Computed values

At the PET-MAD-S 1.6 (machine-learned potential) level, HfTiN2 (P4/mmm) (on the lattice of HfZrN2) shows an elastic constant C44 of 102.2 GPa, an isotropic Poisson ratio (VRH) of 0.216, a longitudinal wave velocity of the polycrystalline aggregate of 5.990 km s⁻¹, a transverse elastic wave velocity in the polycrystal of 3.606 km s⁻¹ and a ΘD (elastic) of 520.2 K.
According to PBE, TiO₂ (P6₂22) (remark: doubtful) has a frequency of the lowest Γ-point optical mode (negative values denote imaginary frequencies) of 11.25 cm⁻¹.
At the PBEsol level, ScInGa₂O₆ (R3) (+2.25% (0001) biaxial strain, out-of-plane dimension fixed) shows an electron effective mass m* of 0.27 mₑ.
At the r2SCAN level, ordered Hf₀.₅Ti₀.₅Si₂ (F222) (under 7.5 GPa) shows a mean density of states in a window of roughly ±0.2 eV centred on EF of 0.314 states/eV per atom.
At the PBEsol level, InGa3O6 (Cm) (remark: doubtful) shows a hole effective mass (harmonic mean over directions) of 1.520 mₑ.
Experimentally, BaFCl (P4/nmm) has a = 4.394 Å (PbFCl type) and a density of 4.51 g/cm³ (tetragonal, 291 K). At the PBEsol level, BaFCl (P4/nmm) shows a lattice constant a of 4.341 Å, a c of 7.158 Å, a crystallographic density Dx of 4.722 g/cm3, an avg. NN distance rNN of 2.803 Å, a minimum first-shell coordination distance d_min of Ba of 2.622 Å and a first-shell Ba bond distance (max.) of 2.622 Å.
According to LDA, FeOF (Pmn21) (-3.6% biaxial strain in the (001) plane, other dimensions held) has a net magnetic moment μ of 0.00 Bohr magnetons per atom.
At the PBEsol level, CSiO₄ (F4̄3m) shows an electron effective mass m* of 0.62 mₑ.